DFT results

Within PET-OMat-S (machine-learned potential), NiAs-type MnSe (space group P63/mmc) (+1% biaxial strain in the (0001) plane) is found to have a wavenumber of the lowest-lying optical phonon at the Brillouin zone centre (negative if imaginary) of 124.7 cm^-1.
B2 YZn (space group No. 221) ((111) biaxial strain, ε_∥ = +2%, ε_⊥ = 0) was studied in PBE, where its wavenumber of the lowest-lying optical phonon at the Brillouin zone centre (negative if imaginary) equals 135.4 cm^-1.
Ag2AlMg (space group No. 225) was studied in PBE, where its wavenumber of the lowest-lying optical phonon at the Brillouin zone centre (negative if imaginary) equals 89.43 cm^-1.
GeSi3 (space group No. 10) ((001) biaxial strain, ε_∥ = +2.4%, ε_⊥ = 0) was studied in GFN1-xTB (tight binding), where its wavenumber of the lowest-lying optical phonon at the Brillouin zone centre (negative if imaginary) equals 73.39 cm^-1.
Within PBEsol, Ba2O6SnTi (space group No. 225) is found to have a wavenumber of the lowest-lying optical phonon at the Brillouin zone centre (negative if imaginary) of 120.3 cm^-1, a mean clamped-ion dielectric constant of 5.313, a static refractive index n(0) averaged over directions of 2.305 and a refractive index difference n_e − n_o of 0.000.
hcp Ag (space group No. 194) was studied in PET-MAD-S 1.6 (machine-learned potential), where its wavenumber of the lowest-lying optical phonon at the Brillouin zone centre (negative if imaginary) equals 66.93 cm^-1.
Within PET-OMat-S (machine-learned potential), La3Sc3Tl2C2 (space group P-4m2) is found to have a wavenumber of the lowest-lying optical phonon at the Brillouin zone centre (negative if imaginary) of -231.2 cm^-1.
InGaSb2 (space group P3m1) (-3% biaxial strain in the (0001) plane, other dimensions held) was studied in LDA, where its wavenumber of the lowest-lying optical phonon at the Brillouin zone centre (negative if imaginary) equals 25.88 cm^-1.